{"formula": "Ge(100)-(2×1), with one OH and one H on each dimer, and every OH on the same side of the row", "case": "band of the rock of CH3 bonded to N (mixed with the antisymmetric deformation of CH3 bonded to N; the highest in wavenumber of 3 such; 3 modes per cell) at the reacting site after the step O-H* + Hf(NMe2)4 → O-Hf(NMe2)3* + HNMe2, 1.3 nm² cell", "xc": "r²SCAN+rVV10", "remark": "the product may have lower forms", "harmonic frequency ω of the band's lowest-frequency mode [1/cm]": 1265, "harmonic frequency ω of the band's highest-frequency mode [1/cm]": 1282, "harmonic frequency ω seen with the IR field perpendicular to the surface plane [1/cm]": 1282, "harmonic wavenumber for an electric field parallel to the surface [1/cm]": 1275}
{"formula": "Si(001)-2×1 without spectator adsorbates", "case": "band of the bend of SiH bonded to three Si (2 modes per cell) at the reacting site after the step SiH2* → SiH* + H* (bridging neighbouring atoms of two dimers in one row (Si and Ge)), computational cell 2.4 nm² in area", "xc": "r²SCAN+rVV10", "remark": "the product may have lower forms", "harmonic frequency ω of the band's lowest-frequency mode [1/cm]": 611, "harmonic frequency ω of the band's highest-frequency mode [1/cm]": 621}
{"formula": "(101) surface of α-cristobalite SiO2 with 4.9 Q³ silanols/nm²", "case": "band of the Si-O stretch of OH bonded to Si (mixed with the bend of OH bonded to Si; motion of the slab's own bonds; 2 modes per cell) at the reacting site before the step Mo(CO)6 → Mo(CO)5* + CO, computational cell 1.6 nm² in area", "xc": "r²SCAN+rVV10", "remark": "such values missed their lab check in r2SCAN+rVV10", "harmonic frequency ω of the band's lowest-frequency mode [1/cm]": 891, "harmonic frequency ω of the band's highest-frequency mode [1/cm]": 916, "harmonic frequency ω seen with the IR field perpendicular to the surface plane [1/cm]": 915, "harmonic wavenumber for an electric field parallel to the surface [1/cm]": 902}
{"formula": "hydroxylated α-Al2O3(0001), with 15.3 bridging OH per nm²", "case": "band of the antisymmetric Si-H stretch of SiH3 bonded to O (2 modes per cell) at the reacting site after the step O-H* + SiH3(NSi2H6) → O-SiH3* + disilazane, 1.4 nm² cell", "xc": "r²SCAN+rVV10", "remark": "such values missed their lab check in r2SCAN+rVV10; the product may have lower forms", "harmonic frequency ω of the band's lowest-frequency mode [1/cm]": 2165, "harmonic frequency ω of the band's highest-frequency mode [1/cm]": 2186}